DFT results

Formula; Case; Theory; Length of the new Ge-H bond in the product [Å]
Ge(111), with one H on each top Ge atom; etch step (*Ge)GeH2(OH) + HF(g) → *GeH + GeH2F(OH)(g) (HF breaking the last Ge-Ge back bond), 1.25 nm² cell; r2SCAN+rVV10; 1.54